Within vdW-DF2, tin sesquiselenide (R-3c) is found to have a density of states within about 0.2 eV of the Fermi level of 0.901 states/eV per atom.

A (001)-oriented surface of vanadium(III) oxide (C2/m) (12.9-Å-thick slab) was studied in DFT (r2SCAN), where its density of states within about 0.2 eV of the Fermi level equals 0.417 states/eV per atom and its spin polarisation near the Fermi level equals 86.23 %.